Computed values

Compound & Symmetry & System & Functional & Remark & Formation energy from the elements [eV per atom] \\
\hline
SrCaPb$_{2}$Te$_{4}$ & Imma & - & PBEsol & - & -1.00 \\
In$_{4}$CuO$_{7}$ & C2/m & - & TM & doubtful: it includes the strain energy of another functional's geometry & -1.37 \\
Al$_{3}$NAs$_{2}$ & P3m1 & - & PBEsol & - & -0.41 \\
Sc$_{2}$NbAs$_{3}$ & I4/mmm & - & HSE06 & doubtful: it includes the strain energy of another functional's geometry & -1.17 \\
ordered Cd$_{0.8}$Hg$_{0.2}$Se & I-4 & - & HSE06 & - & -0.66 \\
Cu2CdSnS2Se2 & Amm2 & - & rMS-RPBEl & doubtful: it includes the strain energy of another functional's geometry & -0.28 \\
UGeTe & I4/mmm & - & PBEsol & - & -0.45 \\
Hg$_{2}$Ga$_{2}$S$_{3}$Se & R3m & - & SCAN+rVV10 & doubtful: it includes the strain energy of another functional's geometry & -0.26 \\
Na$_{2}$PbF$_{2}$I$_{4}$ & I4/mmm & - & r2SCAN & - & -1.32 \\
Sb3S4 & R-3m & - & r2SCAN+D3(BJ) & - & -0.19 \\
MgRhSi$_{2}$ & P2$_{1}$/m & - & PET-OMat-S (machine-learned potential) & - & -0.47 \\
Ni$_{5}$Al$_{4}$Ge & P4/mmm & - & MS-B86bl & - & -0.59 \\
Cs3AsS4 & I-43m & - & r2SCAN & - & -1.04 \\
tetragonal Heusler Rh$_{2}$CoSb & - & - & vdW-DF2 & doubtful: it includes the strain energy of another functional's geometry & 0.12 \\
HgPbZn$_{2}$S$_{3}$Se & Cm & - & r2SCAN & - & -0.60 \\
Mg2SnHg2Se5 & R3m & - & OFR2 & doubtful: it includes the strain energy of another functional's geometry & -0.64 \\
BaPb$_{2}$Nb$_{2}$O$_{8}$ & R3m & - & RPA@r2SCAN & - & -2.37 \\
PbHgSe$_{2}$ & Amm2 & - & LDA & doubtful: it includes the strain energy of another functional's geometry & -0.20 \\
W$_{2}$CoIrSi$_{2}$ & R-3m & - & RPA@r2SCAN & - & 0.25 \\
LiZrRhGe & F-43m & - & PBEsol & - & -0.80 \\
Bi3InS2Te4 & R3m & - & r2SCAN+D3(BJ) & - & -0.37 \\
Co$_{3}$Ga$_{2}$SnGe & C2/c & ferromagnetic order & HSE06 & doubtful: it includes the strain energy of another functional's geometry & -0.03 \\
NiAg & Pmma & - & MACE-MPA-0 (machine-learned potential) & - & 0.28 \\
CoAsO4 & C2/m & - & rev-vdW-DF2 & - & -1.25 \\
BaMgO$_{2}$ & P4/mmm & - & HSE06 & - & -2.01 \\
ordered Sn$_{0.5}$Si$_{0.125}$Ge$_{0.375}$ & R3m & - & LDA & - & 0.10 \\
V$_{3}$Pt$_{5}$ & Cmmm & - & PBEsol & - & -0.50 \\
HfZr4C4P & I4/mmm & - & MACE-MPA-0 (machine-learned potential) & - & -0.87 \\
Cd2YPt & Cmcm & - & PBEsol & - & -0.65 \\
Ta$_{3}$Co$_{3}$Al$_{2}$ & R32 & - & r2SCAN & - & -0.10 \\
MnGe$_{2}$SeTe$_{2}$ & I4/mmm & - & r2SCAN+rVV10 & not the ground state; doubtful: it includes the strain energy of another functional's geometry & -0.24 \\
YAuOS & Cmme & - & mBEEF & doubtful: it includes the strain energy of another functional's geometry & -2.14 \\